First-principles data

- Sr2Pd6SnAs in R-3m, rhombohedral: r2SCAN reflectance at a wavelength of 450 nm 48 %, reflectance at a wavelength of 550 nm 50 %, reflectance at a wavelength of 633 nm 52 %, reflectance at a wavelength of 650 nm 52 %
- Mg2Pt in I4/mcm, tetragonal: r2SCAN reflectance at a wavelength of 450 nm 55 %, reflectance at a wavelength of 550 nm 69 %, reflectance at a wavelength of 633 nm 69 %, reflectance at a wavelength of 650 nm 68 %
- Sr3Rh2Pd2Sb4 in P-3m1, trigonal: r2SCAN+rVV10 reflectance at a wavelength of 450 nm 43 %, reflectance at a wavelength of 550 nm 48 %, reflectance at a wavelength of 633 nm 50 %, reflectance at a wavelength of 650 nm 49 %
- Sc5Rh6Sn in Immm: r2SCAN reflectance at a wavelength of 450 nm 32 %, reflectance at a wavelength of 550 nm 41 %, reflectance at a wavelength of 633 nm 52 %, reflectance at a wavelength of 650 nm 53 %
- Hf2Ga2Al in C2/m, monoclinic: r2SCAN reflectance at a wavelength of 450 nm 48 %, reflectance at a wavelength of 550 nm 50 %, reflectance at a wavelength of 633 nm 52 %, reflectance at a wavelength of 650 nm 52 %
- Au8AlGe2 in Immm, orthorhombic: r2SCAN reflectance at a wavelength of 450 nm 66 %, reflectance at a wavelength of 550 nm 70 %, reflectance at a wavelength of 633 nm 69 %, reflectance at a wavelength of 650 nm 70 %
- La2PtGa7 in P-4m2, tetragonal: r2SCAN reflectance at a wavelength of 450 nm 59 %, reflectance at a wavelength of 550 nm 63 %, reflectance at a wavelength of 633 nm 64 %, reflectance at a wavelength of 650 nm 65 %
- Rh2GeAs in Pmn21: r2SCAN reflectance at a wavelength of 450 nm 48 %, reflectance at a wavelength of 550 nm 52 %, reflectance at a wavelength of 633 nm 51 %, reflectance at a wavelength of 650 nm 51 %
- Ba2Au3Al5 in Ibam: r2SCAN reflectance at a wavelength of 450 nm 48 %, reflectance at a wavelength of 550 nm 57 %, reflectance at a wavelength of 633 nm 61 %, reflectance at a wavelength of 650 nm 63 %
- MgRh5 in Cmmm: r2SCAN reflectance at a wavelength of 450 nm 74 %, reflectance at a wavelength of 550 nm 75 %, reflectance at a wavelength of 633 nm 74 %, reflectance at a wavelength of 650 nm 75 %
- SrCuGa2 in Cmcm, orthorhombic: r2SCAN reflectance at a wavelength of 450 nm 49 %, reflectance at a wavelength of 550 nm 46 %, reflectance at a wavelength of 633 nm 48 %, reflectance at a wavelength of 650 nm 48 %
- Sc6P3SeS2 in C2/m, monoclinic: r2SCAN reflectance at a wavelength of 450 nm 31 %, reflectance at a wavelength of 550 nm 26 %, reflectance at a wavelength of 633 nm 22 %, reflectance at a wavelength of 650 nm 21 %
- Ti4MoAu3 in P4/mmm, tetragonal: r2SCAN reflectance at a wavelength of 450 nm 49 %, reflectance at a wavelength of 550 nm 56 %, reflectance at a wavelength of 633 nm 52 %, reflectance at a wavelength of 650 nm 52 %
- MgZnIn14 in P4/mmm, tetragonal: r2SCAN reflectance at a wavelength of 450 nm 91 %, reflectance at a wavelength of 550 nm 91 %, reflectance at a wavelength of 633 nm 91 %, reflectance at a wavelength of 650 nm 91 %
- Ba3In4Sn4 in Immm, orthorhombic: r2SCAN reflectance at a wavelength of 450 nm 60 %, reflectance at a wavelength of 550 nm 54 %, reflectance at a wavelength of 633 nm 57 %, reflectance at a wavelength of 650 nm 57 %
- Cu2PtGa in P4/mmm, tetragonal: r2SCAN reflectance at a wavelength of 450 nm 52 %, reflectance at a wavelength of 550 nm 54 %, reflectance at a wavelength of 633 nm 60 %, reflectance at a wavelength of 650 nm 61 %